| crystal | space group | functional | remark | result |
|---|---|---|---|---|
| CaMnFeNbN4 | P-421m | DFT-r2SCAN | - | spin polarisation of the current along its most favourable direction 0.00 %; maximal altermagnetic spin-splitting energy 0.14 eV; mean altermagnetic band splitting 0.026 eV; stabilization energy of the best altermagnetic state over the best non-altermagnetic state 45.5 meV per magnetic atom |
| SrCu3O4 | P4/mmm | r2SCAN+U | not an altermagnet | spin polarisation of the current along its most favourable direction 0.00 %; maximal altermagnetic spin-splitting energy 0.00 eV; mean altermagnetic band splitting 0.000 eV |
| Ba₂Nd₂Cu₂Ti₂O₁₁ | P4/mmm | DFT-r2SCAN | - | spin polarisation of the current along its most favourable direction 0.00 %; maximal altermagnetic spin-splitting energy 0.00 eV; mean altermagnetic band splitting 0.000 eV |
| TiBO₃ | C2/c | DFT-r2SCAN | not an altermagnet | spin polarisation of the current along its most favourable direction 0.00 %; maximal altermagnetic spin-splitting energy 0.00 eV; mean altermagnetic band splitting 0.000 eV |
| SrCoP | I4₁md | DFT-r2SCAN | not an altermagnet | spin polarisation of the current along its most favourable direction 0.00 %; maximal altermagnetic spin-splitting energy 0.00 eV; mean altermagnetic band splitting 0.000 eV |
| Cu2MoO5 | Cmce | r2SCAN+U | not an altermagnet | spin polarisation of the current along its most favourable direction 0.00 %; maximal altermagnetic spin-splitting energy 0.00 eV; mean altermagnetic band splitting 0.000 eV |
| BiRuO₄ | Pbcn | DFT-r2SCAN | not an altermagnet | spin polarisation of the current along its most favourable direction 0.00 %; maximal altermagnetic spin-splitting energy 0.00 eV; mean altermagnetic band splitting 0.000 eV |
| CoIr | P6₃/mmc | DFT-r2SCAN | not an altermagnet | spin polarisation of the current along its most favourable direction 0.00 %; maximal altermagnetic spin-splitting energy 0.00 eV; mean altermagnetic band splitting 0.000 eV |